Simulation summary

Task: estimate the RPBE result for a (0001)-oriented Ge3Ni2Zn surface in R-3m, No. 166 (remark: on (0001), next to Ni).
Answer: barrier to splitting gaseous H2 in RPBE 0.96 eV and transition-state energy for splitting H2 in RPBE 0.96 eV

Q: What does RPBE give for a (111)-oriented NiPtSi2 surface in P2_1/m, No. 11 (remark: on (111), nearest to Ni)?
A: The barrier to splitting gaseous H2 in RPBE is 0.03 eV, the barrier to splitting adsorbed H2 in RPBE is 0.21 eV and the transition-state energy for splitting H2 in RPBE is 0.00 eV.